Simulation summary

When the neutral H interstitial (H_{i}) in Zr2Sn3Se10 [C2/m] (30-atom host supercell, chemical potentials taken from the elemental phases) is calculated with r2SCAN+D3(BJ), the ΔEf is 0.63 eV.
We ran r2SCAN meta-GGA on the (11-20) face of La6RhCo2 [P-31m] (thickness t = 3.5 Å) and found that its average DOS within approximately ±0.2 eV of the Fermi level is 1.219 states/eV per atom.
When Cs2PdSb2 [C2/c] is calculated with HSE06 hybrid DFT, the computed width of the largest electronic gap close to EF is 1.305 eV and the computed HOMO-LUMO gap is 1.305 eV.
When the (11-20) face of LaScO3 (lanthanum scandate) [P-6m2] (thickness t = 8.9 Å) is calculated with r2SCAN meta-GGA, the EA is 3.92 eV.
We ran GGA-PBEsol on a neutral Ru vacancy in CaRu2Zn2B [P4/mmm] (24-atom cell) and found that its average DOS within approximately ±0.4 eV of the Fermi level is 0.628 states/eV per atom.
When a neutral vacancy on the Au sublattice (VAu) in RbAu3Si [R3] (35-atom host supercell, chemical potentials taken from the elemental phases) is calculated with r2SCAN+SOC (remark: doubtful: it includes the strain energy of another functional's geometry), the ΔEf is 0.20 eV.
We ran r2SCAN meta-GGA on ZrRhCuIn [F-43m] and found that its computed band gap Eg is 0.00 eV.
We ran DFT-LDA on a neutral Se antisite on the Ge site (SeGe) (site 7 of 7) in ordered Sn0.125Ge0.875Se0.125Te0.875 [P1] (32-atom host supercell, chemical potentials taken from the elemental phases) (remark: doubtful: it includes the strain energy of another functional's geometry) and found that its ΔEf is 0.95 eV.